{"formula": "MgZnO2 (Pmc21) with Nb on 6.25% of the Mg sites (1.3×10²¹ cm⁻³)", "case": "ordered alloy, periodic array of neutral dopants, at the undoped r2SCAN lattice, no spin-orbit coupling", "xc": "r²SCAN", "remark": "not checked against measurements", "⟨E⟩ − E_VBM of the lowest majority-spin Nb d conduction-band level [eV]": 3.16, "bottom of the lowest-lying majority-spin niobium d band in the conduction band above the valence-band edge [eV]": 3.14, "E_top(lowest majority-spin Nb d, CB) − E_VBM [eV]": 3.17, "occupancy of the lowest majority-spin Nb d level in the conduction band [%]": 100, "Nb-projected weight of the lowest spin-majority Nb d state in the conduction band [%]": 79}